Task: estimate the DFT-r2SCAN result for an N vacancy with added 2 F near the interface of SiO2 on the polar faces of GaN (1.3 Å into the GaN from interface 1, the Ga face, (0001), of GaN against SiO2) (remark: one site in one model; the same calculation in HSE06 missed its lab check).
Answer: E<sub>t</sub> − E<sub>v</sub> (+1/-1), GaN 2.20 eV

Task: estimate the TASK result for interstitial H near the interface of Si3N4 on the polar faces of GaN (2.3 Å into the GaN from interface 1, the Ga face, (0001), of GaN against Si3N4, bonded to 1 N at charge +1, bonded to 2 Ga at charge -1) (remark: one site in one model; one charge is only metastable; the same calculation in HSE06 missed its lab check).
Answer: E<sub>t</sub> − E<sub>v</sub> (+1/0), GaN 3.43 eV

Task: estimate the DFT-r2SCAN result for a Ga vacancy decorated with 3 H atoms near the Al<sub>2</sub>SiO<sub>5</sub>/GaN(0001) interface (3.5 Å into the GaN from interface 1, the Ga face, (0001), of GaN against Al2SiO5) (remark: one site in one model; one charge is only metastable; includes a wider rearrangement of the stack; an unsure charge correction; its depth differs with its charge; the same calculation in HSE06 missed its lab check).
Answer: E<sub>t</sub> − E<sub>v</sub> (+2/+1), GaN -1.52 eV